- HfTiVN3 (space group C2/c): DFT-PBE N(E) within ~0.4 eV of E_F 0.493 states/eV per atom, spin polarisation of the electronic states near the Fermi level 6.97 %, total-energy difference E − E(ordered Imm2) -0.520 meV/atom
- ScInN₂ (space group Pmm2, orthorhombic), ε_biax = +1.5% in the (001) plane: SCAN (remark: doubtful) directionally averaged hole effective mass (harmonic mean) 0.691 mₑ
- quartz (silicon(IV) oxide) (space group P3₂21, trigonal), uniaxially strained by +3% along [11̄00], zero transverse strain: DFT-PBEsol frequency of the lowest Γ-point optical mode (negative values denote imaginary frequencies) 105.8 cm^-1, ⟨ε_∞⟩ 2.442, directionally averaged long-wavelength refractive index 1.563 [experiment: unstrained SiO2 (quartz, P3121): refractive index = 1.553 (at 589.3 nm, 293 K); unstrained SiO2 (α-quartz, P3121): electronic permittivity = 2.4]
- Zr₂CN (space group R3̄m, rhombohedral), ε_biax = +1% in the (0001) plane: DFT-PBE computed energy gap 0.00 eV
- HfTi₂N₃ (space group P2/m, monoclinic): r²SCAN+SOC N(E) within ~0.4 eV of E_F 0.399 states/eV per atom
- wurtzite boron monophosphide, at a pressure of 10 GPa: DFT-PBEsol static ε_r 9.5 [experiment: BP (zincblende, F-43m) at ambient pressure: static permittivity = 11 (300 K)]
- PtCu (space group P4/mmm, tetragonal): DFT-PBE (remark: doubtful: it includes the strain energy of another functional's geometry) ΔH_f -0.11 eV/atom
- Fe2Ni (space group I4/mmm): DFT-r2SCAN magnetic moment per atom 2.03 Bohr magnetons per atom
- GaSn2 (space group Fm-3m): DFT-PBEsol cell volume per atom 26.1 Å^3/atom
- Co₅Pd (space group Amm2, orthorhombic): MEAM (force field) (remark: without LO-TO splitting) top zone-centre optical mode 336 cm^-1
- CoAgCuPd (space group P3m1, trigonal), ε_biax = +2.4% in the (0001) plane: DFT-r2SCAN magnetic moment per atom 0.54 Bohr magnetons per atom
- SnPb (space group Fm3̄m, cubic): LAK computed energy gap 0.00 eV